According to ωB97X-D3(BJ), gaseous HfCl(NMe2)3⁻ (doublet, anion of: chlorotris(dimethylamido)hafnium) (remark: the ion is at best metastable) has a zero-point vibrational energy (ZPVE) of 6.634 eV.
According to ωB97X-D3(BJ), gaseous CrO2(OH)2 (name: dihydroxodioxochromium) has a zero-point vibrational energy (ZPVE) of 0.960 eV, a harmonic wavenumber of the lowest-frequency vibration of 234 1/cm and a highest vibrational frequency in the harmonic approximation of 3855 1/cm.
At the ωB97X-D3(BJ) level, gaseous AlCl3(NH3)⁻ (doublet, anion of: amminetrichloroaluminium) shows a zero-point vibrational energy (ZPVE) of 1.149 eV, a harmonic wavenumber of the lowest-frequency vibration of 93 1/cm and a highest vibrational frequency in the harmonic approximation of 3286 1/cm.
According to ωB97X-D3(BJ), gaseous Ge(OH)2⁻ (doublet, anion of: dihydroxogermanium) has a zero-point vibrational energy (ZPVE) of 0.687 eV, a harmonic wavenumber of the lowest-frequency vibration of 54 1/cm and a highest vibrational frequency in the harmonic approximation of 3861 1/cm.
According to ωB97X-D3(BJ), gaseous GaMe2(OEt) (name: ethoxodimethylgallium) has a zero-point vibrational energy (ZPVE) of 3.879 eV.
According to ωB97X-D3(BJ), gaseous VI (name: vanadium monoiodide) has a zero-point vibrational energy (ZPVE) of 0.017 eV and a vibrational constant ω_e of 268 1/cm.
According to ωB97X-D3(BJ), gaseous Mg(SiH3)2⁻ (doublet, anion of: bis(silyl)magnesium) has a zero-point vibrational energy (ZPVE) of 1.250 eV.
At the ωB97X-D3(BJ) level, gaseous ZnCl2(CO)⁻ (doublet, anion of: carbonyldichlorozinc) shows a zero-point vibrational energy (ZPVE) of 0.221 eV, a harmonic wavenumber of the lowest-frequency vibration of 66 1/cm and a highest vibrational frequency in the harmonic approximation of 1884 1/cm.
At the ωB97X-D3(BJ) level, gaseous CFCl2I⁺ (doublet, cation of: dichlorofluoroiodomethane) shows a zero-point vibrational energy (ZPVE) of 0.284 eV, a harmonic wavenumber of the lowest-frequency vibration of 137 1/cm and a highest vibrational frequency in the harmonic approximation of 1211 1/cm.
According to ωB97X-D3(BJ), gaseous BCl(NH3)⁻ (doublet, in loosely held pieces, anion of: amminechloroboron) (remark: the ion is at best metastable) has a zero-point vibrational energy (ZPVE) of 1.044 eV, a harmonic wavenumber of the lowest-frequency vibration of 124 1/cm and a highest vibrational frequency in the harmonic approximation of 3509 1/cm.
According to ωB97X-D3(BJ), gaseous InCl2(dmae)⁻ (doublet, anion of: dichloro(2-dimethylaminoethoxo)indium) has a zero-point vibrational energy (ZPVE) of 3.997 eV.
According to ωB97X-D3(BJ), gaseous LaMe3 (name: trimethyllanthanum) has a zero-point vibrational energy (ZPVE) of 2.678 eV.